Simulation summary

Task: estimate the r2SCAN on HSE06 geometries result for Ta on Hf's site next to interstitial N in monoclinic HfO2 (P21/c) (charge +1, spin 1/2, about C1 symmetry, nucleus: O with 1 N at 1.34 Å, 1 Ta at 2.03 Å and 2 Hf at 2.53 to 2.73 Å, part of the defect, 1.34 Å from the atom with the most spin) (remark: this charge is never the stable one).
Answer: ¹⁷O quadrupole coupling constant -8.76 MHz and net unpaired spin inside the atomic Voronoi polyhedron 0.330 electrons